DFT results

Crystal & Space group & Functional & Result & measured \\
\hline
Ni2VPb & Cmcm & DFT (r2SCAN) & ρ_calc 9.35 g/cc; cohesive energy (E_coh) 4.20 eV atom⁻¹; total density of states (TDOS) at EF 0.547 per eV per atom & - \\
tetragonal Ga4Zn2La & P-4m2 & DFT-PBEsol & ρ_calc 6.68 g/cc; decomposition energy ΔEd (compound minus competing phases) 101 meV per atom; total density of states (TDOS) at EF 0.44 per eV per atom & - \\
monoclinic Zr5C4 & C2/m & DFT (r2SCAN) & ρ_calc 6.37 g/cc; decomposition energy ΔEd (compound minus competing phases) 8 meV per atom; cohesive energy (E_coh) 7.50 eV atom⁻¹; total density of states (TDOS) at EF 0.25 per eV per atom & - \\
monoclinic OsAsSe & P2_1/c & r2SCAN+rVV10 & ρ_calc 10.78 g/cc; decomposition energy ΔEd (compound minus competing phases) 22 meV per atom; cohesive energy (E_coh) 5.09 eV atom⁻¹ & density = 10.77 g/cm³ (arsenopyrite type, 298 K, X-ray density) \\
rhombohedral Ag2Lu5Na3O10 & R-3m & DFT (r2SCAN) & ρ_calc 7.77 g/cc; decomposition energy ΔEd (compound minus competing phases) 8 meV per atom; cohesive energy (E_coh) 5.74 eV atom⁻¹ & - \\
tetragonal Ag9Ru10Zr5MgSc10 & I4 & DFT (r2SCAN) & ρ_calc 7.83 g/cc; decomposition energy ΔEd (compound minus competing phases) 18 meV per atom; cohesive energy (E_coh) 5.07 eV atom⁻¹; total density of states (TDOS) at EF 0.31 per eV per atom & - \\
tetragonal Al3Li & I4/mmm & DFT (r2SCAN) & ρ_calc 2.27 g/cc; decomposition energy ΔEd (compound minus competing phases) 31 meV per atom; cohesive energy (E_coh) 3.15 eV atom⁻¹; total density of states (TDOS) at EF 0.31 per eV per atom & - \\
monoclinic Sn6Hf17BiO48 & C2 & DFT (r2SCAN) & ρ_calc 8.89 g/cc; decomposition energy ΔEd (compound minus competing phases) 43 meV per atom; cohesive energy (E_coh) 6.86 eV atom⁻¹ & - \\
Y5Ni10Cu2 & Imm2 & DFT-PBEsol & ρ_calc 7.39 g/cc; decomposition energy ΔEd (compound minus competing phases) 34 meV per atom; total density of states (TDOS) at EF 0.45 per eV per atom & - \\
aragonite-type SmBO3 & - & hybrid DFT (HSE06) & ρ_calc 6.14 g/cc; decomposition energy ΔEd (compound minus competing phases) 41 meV per atom & - \\
rhombohedral NaSbN2 & R-3m & r2SCAN+rVV10 & ρ_calc 5.81 g/cc; cohesive energy (E_coh) 3.44 eV atom⁻¹ & - \\
hexagonal Hf5Cd2N4 & P6_3/mmc & DFT (r2SCAN) & ρ_calc 12.40 g/cc; decomposition energy ΔEd (compound minus competing phases) 33 meV per atom; cohesive energy (E_coh) 6.22 eV atom⁻¹; total density of states (TDOS) at EF 0.27 per eV per atom & - \\
hexagonal Mo3TlTe3 & P6_3/m & r2SCAN+rVV10 & ρ_calc 8.04 g/cc; decomposition energy ΔEd (compound minus competing phases) -83 meV per atom; cohesive energy (E_coh) 4.32 eV atom⁻¹ & - \\
hexagonal Al3FeNb2 & P6_3/mmc & DFT (r2SCAN) & ρ_calc 5.92 g/cc; decomposition energy ΔEd (compound minus competing phases) -31 meV per atom; cohesive energy (E_coh) 5.12 eV atom⁻¹; total density of states (TDOS) at EF 0.34 per eV per atom & - \\
MgHgSeS & R3m & DFT (r2SCAN) & ρ_calc 5.36 g/cc; decomposition energy ΔEd (compound minus competing phases) 78 meV per atom; cohesive energy (E_coh) 2.81 eV atom⁻¹ & - \\
hexagonal Bi3Ba5 & P6_3/mcm & r2SCAN+rVV10 & ρ_calc 6.18 g/cc; decomposition energy ΔEd (compound minus competing phases) -42 meV per atom; cohesive energy (E_coh) 3.50 eV atom⁻¹ & density = 6.31 g/cm³ (Mn5Si3 type, X-ray diffraction) \\
orthorhombic WO3 & Pmn2_1 & DFT (r2SCAN) & ρ_calc 6.36 g/cc; decomposition energy ΔEd (compound minus competing phases) 8 meV per atom; cohesive energy (E_coh) 6.43 eV atom⁻¹ & WO3 (P21/c): density = 7.27 g/cm³ (X-ray density), cohesive energy = 2439.8 kJ/mol (atomisation enthalpy at 298 K) \\
triclinic Lu8Si4O21 & P1 & DFT (r2SCAN) & ρ_calc 7.37 g/cc; decomposition energy ΔEd (compound minus competing phases) 36 meV per atom; cohesive energy (E_coh) 6.90 eV atom⁻¹ & - \\
orthorhombic Sn2GeO6 & Pbcn & DFT (r2SCAN) & ρ_calc 6.87 g/cc; decomposition energy ΔEd (compound minus competing phases) 49 meV per atom; cohesive energy (E_coh) 4.85 eV atom⁻¹ & - \\
tetragonal Al32Co15Zr12 & P4/mmm & DFT (r2SCAN) & ρ_calc 5.42 g/cc; decomposition energy ΔEd (compound minus competing phases) 7 meV per atom; cohesive energy (E_coh) 4.87 eV atom⁻¹; total density of states (TDOS) at EF 0.42 per eV per atom & - \\
monoclinic CuPrS2 & P2_1/c & DFT (r2SCAN) & ρ_calc 5.49 g/cc; decomposition energy ΔEd (compound minus competing phases) -32 meV per atom & - \\
monoclinic LiSi6N4 & Cc & DFT (r2SCAN) & ρ_calc 2.68 g/cc; decomposition energy ΔEd (compound minus competing phases) 61 meV per atom; cohesive energy (E_coh) 5.30 eV atom⁻¹ & - \\
cubic GaIn8Ag7Cs16Cl48 & Fm-3m & HSEsol & ρ_calc 4.08 g/cc; decomposition energy ΔEd (compound minus competing phases) 20 meV per atom & - \\
orthorhombic BaP10 & Cmc2_1 & DFT (r2SCAN) & ρ_calc 2.94 g/cc; decomposition energy ΔEd (compound minus competing phases) -9 meV per atom; cohesive energy (E_coh) 3.61 eV atom⁻¹ & - \\
tetragonal ZrLi2Cl6 & P4_2/mnm & r2SCAN+rVV10 & ρ_calc 2.65 g/cc; decomposition energy ΔEd (compound minus competing phases) 13 meV per atom; cohesive energy (E_coh) 4.05 eV atom⁻¹ & ZrLi2Cl6 (phase not stated): density = 2.5 g/cm³ (298 K) \\
orthorhombic Al4Gd3SiO11N & F222 & DFT (r2SCAN) & ρ_calc 6.00 g/cc; decomposition energy ΔEd (compound minus competing phases) 36 meV per atom; cohesive energy (E_coh) 6.65 eV atom⁻¹ & - \\
LiTl11Pa4F32 & Amm2 & PBE0 & ρ_calc 6.85 g/cc; decomposition energy ΔEd (compound minus competing phases) 12 meV per atom & - \\
triclinic MoVBi3SiO12 & P1 & DFT (r2SCAN) & ρ_calc 6.86 g/cc; cohesive energy (E_coh) 5.14 eV atom⁻¹ & - \\
orthorhombic Y2PbO5 & Pnma & DFT (r2SCAN) & ρ_calc 6.80 g/cc; decomposition energy ΔEd (compound minus competing phases) 60 meV per atom; cohesive energy (E_coh) 5.90 eV atom⁻¹ & - \\
tetragonal ReWNb4B4 & P4/m & DFT (r2SCAN) & ρ_calc 10.75 g/cc; decomposition energy ΔEd (compound minus competing phases) 1 meV per atom; cohesive energy (E_coh) 7.31 eV atom⁻¹; total density of states (TDOS) at EF 0.34 per eV per atom & - \\
tetragonal Pd3Ni & I4/mmm & DFT (r2SCAN) & ρ_calc 11.20 g/cc; decomposition energy ΔEd (compound minus competing phases) 44 meV per atom; cohesive energy (E_coh) 4.22 eV atom⁻¹; total density of states (TDOS) at EF 1.07 per eV per atom & - \\
rhombohedral Sc2YCsTe4 & R3m & DFT (r2SCAN) & ρ_calc 5.28 g/cc; cohesive energy (E_coh) 4.22 eV atom⁻¹; total density of states (TDOS) at EF 0.308 per eV per atom & - \\